Calculated properties

Within HISS, Hg2BeSSe2 (P3m1) is found to have a theoretical band gap of 0.8 eV.